DFT results

TASK predicts that Ga replacing Si near the interface of an amorphous SiO2 layer on amorphous InGaZnO4 (interface 1, depth 1.9 Å into a-SiO2, 4 oxygen neighbors) (remark: one site in one model; shallow levels aren't counted) has a stable charge with the Fermi level at the VBM of amorphous InGaZnO4 of 0.00 e and a stable charge with the Fermi level at the CBM of amorphous InGaZnO4 of -1 e.